DFT results

1. β-Si3N4 (0001) with surface densities of 6.0 nm⁻² for NH2 and 6.0 nm⁻² for NH, Fe atom (in C4FeO4; bonded to 4 C, and to N of the surface) of the adsorbed product of the step Fe(CO)5 → Fe(CO)4* + CO, coverage 0.67 per nm²: HSE06 ΔSCF on r²SCAN+rVV10 geometries (remark: its lab check passed, but had no case like this; its calibration, in a metal, may not carry over; the product may have lower forms; less sure, as electrons probably drifted into a level that the hole pulls down; less sure for a transition metal in a compound) Fe 2p3/2 BE (vs. E_vac of the adsorbate-free surface, one-point calibration to experiment) 713.26 eV